DFT results

## orthorhombic Ba2LaCu2TlO7 (Pmm2), -0.5% uniaxial strain along [001]
GGA-PBEsol results
remark: doubtful
density of electronic states g(E) within roughly 0.4 eV on either side of the Fermi level: 0.152 states/eV per atom

## Mo3ReS8 (Imm2), -0.5% biaxial strain in the (010) plane
vdW-DF results
density of electronic states g(E) within roughly 0.4 eV on either side of the Fermi level: 0.279 states/eV per atom
strain energy: 0.505 meV per atom
direction-averaged in-plane stress σ_ip (positive for tension): -0.809 GPa

## monoclinic CaLa2NbO6 (P2_1/c), on the lattice of CaLa2TiO6
GGA-PBE results
remark: doubtful
density of electronic states g(E) within roughly 0.4 eV on either side of the Fermi level: 0.416 states/eV per atom

## monoclinic Si2CGe (Cm), -2% biaxial strain in the (001) plane
GGA-PBEsol results
density of electronic states g(E) within roughly 0.4 eV on either side of the Fermi level: 0.164 states/eV per atom
direction-averaged in-plane stress σ_ip (positive for tension): -4.558 GPa

## monoclinic TaPt3S2Se6 (Pm), -1% biaxial strain in the (010) plane
PBE+D3(BJ) results
remark: doubtful
density of electronic states g(E) within roughly 0.4 eV on either side of the Fermi level: 0.264 states/eV per atom

## orthorhombic CoNi2GeSi2 (Pmm2), at 4 GPa
GGA-PBE results
density of electronic states g(E) within roughly 0.4 eV on either side of the Fermi level: 0.341 states/eV per atom

## CuCr2O4 (Fd-3m)
GGA-PBEsol results
remark: doubtful
density of electronic states g(E) within roughly 0.4 eV on either side of the Fermi level: 0.513 states/eV per atom
spin polarisation near the Fermi level: 98.24 %

## monoclinic HfZr4V2N7 (Cm), +2% biaxial strain in the (001) plane
GGA-PBEsol results
density of electronic states g(E) within roughly 0.4 eV on either side of the Fermi level: 0.448 states/eV per atom
strain energy: 14.11 meV per atom
direction-averaged in-plane stress σ_ip (positive for tension): 10.08 GPa

## orthorhombic arsenic
SCAN results
density of electronic states g(E) within roughly 0.4 eV on either side of the Fermi level: 0.080 states/eV per atom

## cubic Ag3CdNiSe4 (P-43m), spins alternating (001) planes
GGA-PBEsol results
density of electronic states g(E) within roughly 0.4 eV on either side of the Fermi level: 0.756 states/eV per atom
maximum site-projected spin moment: 0.481 μB

## hexagonal ordered W0.125Mo0.875N (P-6m2)
rev-vdW-DF2 results
density of electronic states g(E) within roughly 0.4 eV on either side of the Fermi level: 0.410 states/eV per atom

## monoclinic AlBP2 (C2/m), +2% uniaxial strain along [010]
rev-vdW-DF2 results
density of electronic states g(E) within roughly 0.4 eV on either side of the Fermi level: 0.082 states/eV per atom
strain energy: 4.254 meV per atom
uniaxial stress σ (positive in tension): 4.419 GPa

## trigonal V3ReS6Se2 (P3m1), on the lattice of Mo3ReS6Se2
PBE+D3(BJ) results
density of electronic states g(E) within roughly 0.4 eV on either side of the Fermi level: 0.575 states/eV per atom
spin polarisation near the Fermi level: -13.03 %
maximum site-projected spin moment: 0.756 μB

## trigonal Fe3Mn6GeSi2 (P-3m1), -2.25% biaxial strain in the (0001) plane
WC results
density of electronic states g(E) within roughly 0.4 eV on either side of the Fermi level: 0.926 states/eV per atom
spin polarisation near the Fermi level: 13.11 %
maximum site-projected spin moment: 2.043 μB

## spinel magnesium ferrite
GGA-PBE results
remark: not the ground state; doubtful
density of electronic states g(E) within roughly 0.4 eV on either side of the Fermi level: 0.456 states/eV per atom
maximum site-projected spin moment: 3.824 μB
experiment: ordered moment = 2.48 μB (spinel, for Fe, Fe3+ on octahedral B site, 14 mol% Mg on A sites, neutron diffraction)

## orthorhombic WTi2VS8 (Cmm2), +3.6% biaxial strain in the (001) plane
DFT-LDA results
density of electronic states g(E) within roughly 0.4 eV on either side of the Fermi level: 0.617 states/eV per atom
strain energy: 30.20 meV per atom
direction-averaged in-plane stress σ_ip (positive for tension): 7.090 GPa

## monoclinic AsInP2 (Cm)
GGA-PBEsol results
density of electronic states g(E) within roughly 0.4 eV on either side of the Fermi level: 0.120 states/eV per atom

## orthorhombic RuW2NbO8 (Cmmm)
DFT-LDA results
remark: doubtful
density of electronic states g(E) within roughly 0.4 eV on either side of the Fermi level: 0.315 states/eV per atom

## trigonal TaNb2MoCo8 (P3m1)
GGA-PBEsol results
density of electronic states g(E) within roughly 0.4 eV on either side of the Fermi level: 1.486 states/eV per atom
spin polarisation near the Fermi level: -6.07 %
maximum site-projected spin moment: 0.599 μB

## monoclinic ordered Sn1.25Si0.75C (Pm), on the lattice of Ge5Si3C4
DFT-LDA results
density of electronic states g(E) within roughly 0.4 eV on either side of the Fermi level: 0.101 states/eV per atom

## cubic scandium (Im-3m)
r2SCAN meta-GGA results
density of electronic states g(E) within roughly 0.4 eV on either side of the Fermi level: 1.988 states/eV per atom
G_H: 13.84 GPa
Young's modulus (Voigt–Reuss–Hill average): 38.30 GPa
E − E_hcp: 77.73 meV per atom
ν_H: 0.384
experiment: Sc (P63/mmc): shear modulus = 29.4 GPa (298 K); Sc (α, P63/mmc): Young's modulus = 74.4 GPa (300 K), Poisson's ratio = 0.279

## monoclinic Mo3ReS4Te4 (Pm), +1.6% biaxial strain in the (001) plane
rev-vdW-DF2 results
density of electronic states g(E) within roughly 0.4 eV on either side of the Fermi level: 0.387 states/eV per atom
strain energy: 6.241 meV per atom
direction-averaged in-plane stress σ_ip (positive for tension): 2.916 GPa

## HfMo2N3 (P-6m2)
WC results
density of electronic states g(E) within roughly 0.4 eV on either side of the Fermi level: 0.398 states/eV per atom

## hexagonal CrNb3S6 (P6_322), no spin
SCAN results
density of electronic states g(E) within roughly 0.4 eV on either side of the Fermi level: 0.423 states/eV per atom